NH2 adsorbed on hydroxylated monoclinic HfO2(001), with 7.6 bridging OH per nm² (coverage 0.95 per nm², intact) was studied in r2SCAN+rVV10, where its shortest bond from adsorbate N to surface Hf equals 2.30 Å and its largest change in N-H bond length on adsorption equals -0.008 Å.
SiF3N(CH3)2 on Si-terminated HfSi(210) (b < c < a setting) was studied in rev-vdW-DF2, where its shortest bond from adsorbate N to surface Hf equals 2.51 Å, its C-N bond length within the adsorbate equals 1.50 Å, its N-Si bond length within the adsorbate equals 1.76 Å and its longest Si-F bond length within the adsorbate equals 1.59 Å.